Calculated properties

r2SCAN+D3(BJ)+SOC run on Nb6Zn7 in R-3m, Ga_{Zn} (6-fold site), 1 in every 28 substituted (remark: doubtful: it includes the strain energy of another functional's geometry) finished: substitution energy E_sub = -0.61 eV
optB88-vdW run on NbMoSn2S8 in Pmm2, Sb_{Sn} (site 2 of 2), 1 in every 4 substituted (remark: doubtful: it includes the strain energy of another functional's geometry) finished: substitution energy E_sub = 0.28 eV
r2SCAN run on YPdAl5 in P4/mmm, Ag_{Pd}, 1 in every 4 substituted finished: substitution energy E_sub = 2.46 eV
PBEsol run on Cu2GeS3 in Imm2, P substituting for S (next to 3 Cu and 1 Ge), 1 in 15 finished: substitution energy E_sub = 0.97 eV